Calculated properties

With r²SCAN, we obtain for a vacancy on the Si site near the SiO$_{2}$-on-4H-SiC(1$\bar{1}$00) interface (4H-SiC side of interface 2, depth 2.1 Å, site with 4 C neighbors) (remark: one site in one model; one charge is only metastable; the same calculation in HSE06 missed its lab check) a (-2/-3) charge transition level above the VBM of 4H-SiC of 2.79 eV.

Calculations on Au at the Σ11 (113)[1$\bar{1}$0] symmetric tilt grain boundary of fcc Cu (replacing Cu at the most compressed boundary site, coverage of one solute atom per 0.85 nm²) with r²SCAN (remark: this method missed its lab check) yield a solute binding energy relative to a substitutional site in bulk Cu, negative if bound of 0.01 eV.

Calculations on gaseous GaMe2(OPh) (name: dimethyl(phenoxo)gallium) with G0W0@ωB97X-D3(BJ)//ωB97X-D3(BJ) (remark: not checked against measurements) yield a binding energy of the occupied level numbered 14 from the HOMO, degenerate sets counted once of 16.0 eV, a binding energy of the occupied level numbered 15 from the HOMO, degenerate sets counted once of 17.0 eV, a binding energy of the occupied level numbered 16 from the HOMO, degenerate sets counted once of 19.0 eV, a binding energy of the occupied level numbered 17 from the HOMO, degenerate sets counted once of 19.6 eV, a binding energy of the occupied level numbered 18 from the HOMO, degenerate sets counted once of 22.1 eV and a binding energy of the occupied level numbered 19 from the HOMO, degenerate sets counted once of 22.3 eV.

Calculations on an O atom (bonded to 2 Ga and 2 Zn at 1.85 to 2.15 Å) (the higher in coupling of 2 such) in Ga-Zn-O in the amorphous phase (Ga:Zn at. ratio 1:1) (undefected host, quenched structure no. 3) with LAK on r2SCAN geometries (remark: such values missed their lab check; a learned potential made the glass) yield a nuclear quadrupole coupling constant C_Q of ¹⁷O of 2.15 MHz.

With harmonic transition-state theory on r2SCAN+rVV10//rev-vdW-DF2, we obtain for the splitting of adsorbed CH$_{3}$CCHCCH$_{2}$ into adsorbed CH$_{2}$CCHCCH$_{2}$ and one hydrogen adatom on Al-terminated RuAl(100) with aluminum predeposited at an areal density of 7.4 atoms/nm² (A = 1.07 nm²) (remark: the same calculation in rev-vdW-DF2 missed its lab check on clean surfaces' barriers) a log10 of the rate constant of the forward reaction in s⁻¹ at 200 °C of 1.8, a log10 of the rate constant of the forward reaction in s⁻¹ at 300 °C of 3.6, a log10 of the rate constant of the forward reaction in s⁻¹ at 400 °C of 4.9 and a lg(k$_{rev}$/s⁻¹) at 300 °C, site-normalised, unit coverages of 0.4.

With DD-RSH-CAM, we obtain for the point defect Be$_{Mo}$ in 2H-MoTe$_{2}$ in P6$_{3}$/mmc, hexagonal a nearest-neighbour distance d$_{NN}$ of Be (neighbour: Te), charge -2 of 2.52 Å and a Be off-site displacement, q = -2 of 1.31 Å.

With transition-state theory on ωB97M-V//r2SCAN+rVV10, we obtain for the etch step (*N)3Si(NH2) + HF(g) + HF(g) → (*N)3SiF + HF(g) + NH3(g) (HF replacing NH2, with a second HF as the proton's relay) on amorphous Si3N4 with 4.3 NH2 and 4.3 NH per nm² (1.16 nm² cell, Si site starting with 1.73, 1.73, 1.79 and 1.79 Å bonds to N) (remark: r2SCAN+rVV10 missed its lab check on barriers; a higher saddle may lie on the way; its edge-sharing tetrahedra may be unusually reactive; one patch of a glass that a learned potential made; one site of one small amorphous model; the saddle covers only a later part of the step; the surface is metastable, as it has a lower form) a log10(k/s⁻¹) from the adsorbed state at 25 °C of 0.1, a log10(k/s⁻¹) from the adsorbed state at 250 °C of 5.3 and a log10(k/s⁻¹) from the adsorbed state at 600 °C of 8.1.

Calculations on adsorbed 1,3-cyclohexadiene on Mo(110) at a CH$_{2}$CHCHCH$_{2}$ precoverage of 1.8 nm⁻² (1.12 nm² cell, chd: 1,3-cyclohexadiene) with RPBE//rev-vdW-DF2 (remark: the same calculation in rev-vdW-DF2 missed its lab check on clean surfaces; the layer has a lower arrangement that the search missed) yield an E$_{ads}$ (negative if bound) of -0.60 eV and a ΔE$_{ads}$ relative to the clean surface (positive = weaker adsorption) of 0.40 eV.

Calculations on the B-C pair (interstitial B and interstitial C) in Ru in P63/mmc (96-site supercell) with PBEsol on rescaled r2SCAN geometries (remark: not checked against measurements; may not be converged with the cell's size) yield a binding energy of the lowest-energy configuration found (positive = attractive) of 0.038 eV.

With transition-state theory on RPBE//r2SCAN+rVV10, we obtain for the reaction C3H8(g) → CH(CH3)2* + H* (dissociative adsorption; CH(CH3)2 goes to the Al adatom and H to the N rest atom) at an adatom and the nearest rest atom (bare Al and bare N) on clean AlN(000$\bar{1}$)-(2×2) surface with Al adatoms (surface supercell of 1.00 nm²) (remark: r2SCAN+rVV10 missed its lab check on barriers) a log10 of the reaction rate per free site in s⁻¹ from the gas at 1 Torr and 1100 °C of -2.6, a log10 of the reaction rate per free site in s⁻¹ from the gas at 1 Torr and 1350 °C of -1.8 and a log10 of the reaction rate per free site in s⁻¹ from the gas at 1 Torr and 1600 °C of -1.2.

With r²SCAN, we obtain for an O atom (bonded to 2 In and 1 Ga; 2.87 Å from the defect) at an O vacancy holding one H (charge +1; as H on metal; the missing O was bonded to 2 Ga and 1 Zn; nearest metals Ga at 1.8 Å, Zn at 1.9 Å, Ga at 2.8 Å, Ga at 3.2 Å and In at 3.5 Å) in a-In–Ga–Zn–O with cation ratio In:Ga:Zn = 10:1:1 (remark: such values missed their lab check; a learned potential made the glass) a nuclear quadrupole coupling constant C_Q of ¹⁷O of 4.78 MHz and an electric field gradient asymmetry parameter of 0.30.

Calculations on the Mg$_{In}$–P$_{In}$ pair in cubic InP in F$\bar{4}$3m, cubic (charge 0, spin 1/2, about C1 symmetry, nucleus: P with 3 In at 2.56 to 2.57 Å and 1 P at 2.64 Å, with the most spin) with r2SCAN on HSE06 geometries (remark: the isotropic part lacks core polarization) yield a ³¹P Fermi contact hyperfine constant of 773 MHz and an axial hyperfine parameter b of phosphorus-31 (with A∥ = a + 2b) of 103 MHz.